DFT results

When As₂SeTe₂ (space group R3̄m) is calculated with PBE+D3(BJ) (remark: doubtful: the gap is so narrow that the bands may be inverted), the harmonic average of the effective mass of holes over crystal directions is 0.088 mₑ.

We ran GLLB-SC on SiO₂ (space group P6₂22) (under biaxial strain of -2% in the (0001) plane) (remark: doubtful) and found that its harmonic average of the effective mass of holes over crystal directions is 2.566 mₑ.

When P4S5 (space group P21/m) is calculated with r2SCAN+D3(BJ) (remark: doubtful), the harmonic average of the effective mass of holes over crystal directions is 1.554 mₑ.

We ran GGA-PBEsol on MgZnTe2 (space group P3m1) (-1.2% biaxial strain in the (0001) plane) and found that its harmonic average of the effective mass of holes over crystal directions is 0.304 mₑ, its strain-induced change in total energy is 2.609 meV atom⁻¹ and its ⟨σ_∥⟩ (tension positive) is -0.976 GPa.

We ran vdW-DF2 on ordered Ga₀.₅Al₀.₅N (space group P3m1) (biaxially strained by +3% in the (0001) plane, cell otherwise fixed) and found that its harmonic average of the effective mass of holes over crystal directions is 0.595 mₑ.

We ran r²SCAN on arsenopyrite (FeAsS) (under biaxial strain of -1.5% in the (100) plane) (remark: doubtful) and found that its harmonic average of the effective mass of holes over crystal directions is 1.622 mₑ.

We ran GGA-PBEsol on Al₄PSbAs₂ (space group I4̄) and found that its harmonic average of the effective mass of holes over crystal directions is 0.245 mₑ.

We ran GGA-PBEsol on TaGaBa₄O₈ (space group C2/m) (uniaxial ε_[100] = +3.6%, ε_⊥ = 0) (remark: doubtful) and found that its harmonic average of the effective mass of holes over crystal directions is 3.803 mₑ.